SnSTe (No. 160), at a pressure of 2 GPa
functional: rSCAN
calculated band gap: 0.00 eV